Calculated properties

amorphous CaMgSi2O6, reaction Mg-O + H2O → Mg-OH + H-O of one molecule with one Mg-O bond, at one 2.02 Å bond picked for a low transition state and for a low product, with the attacked Mg bonded to 5 O, and the leaving O to 1 Si, 1 Mg and 1 Ca at angles of 88° and 118° to the bond by transition-state theory on r2SCAN+rVV10 (remark: not checked against measurements; a learned potential made the glass; other bonds change too; the search is unsure in glasses with a metal; includes the molecule's move from another atom, where it may react more easily; the attacked bond doesn't fully break; no tunnelling or back reaction) → log10 of the first-order rate constant in s⁻¹ at 400 °C for a molecule adjacent to the bond 11.2, log10 of the first-order rate constant in s⁻¹ at 900 °C for a molecule adjacent to the bond 12.0